First-principles data

Within rVV10, r-BN (No. 160) is found to have a hole effective mass (harmonic mean over directions) of 0.936 m_e.

ordered Cd₀.₇₅Zn₀.₂₅Se (No. 215) (fixed Cd₃ZnS₄ cell) was studied in MS-PBEl, where its hole effective mass (harmonic mean over directions) equals 0.246 m_e.

Within r²SCAN+D3(BJ), Rb₂SiH₆ (No. 225) is found to have a hole effective mass (harmonic mean over directions) of 1.440 m_e.

C₅H₈NO₃PS (No. 14) (external pressure of 4.5 GPa) was studied in r²SCAN+D3(BJ) (remark: doubtful: two programs disagree under rVV10), where its hole effective mass (harmonic mean over directions) equals 3.299 m_e.

SnPb₂SrTe₃S (No. 6) (+2% strain along [100], no Poisson relaxation) was studied in PBEsol (remark: doubtful), where its hole effective mass (harmonic mean over directions) equals 0.135 m_e.

SnPbS₂ (No. 38) was studied in optB86b-vdW (remark: doubtful), where its hole effective mass (harmonic mean over directions) equals 0.215 m_e.

C22H32Se4 (P-1) (on the lattice of C22H32S4) was studied in rVV10, where its hole effective mass (harmonic mean over directions) equals 1.277 m_e.

Within LDA, AlGaCu₂O₄ (No. 164) ((0001) plane strained biaxially by +0.8%) (remark: doubtful) is found to have a hole effective mass (harmonic mean over directions) of 1.226 m_e.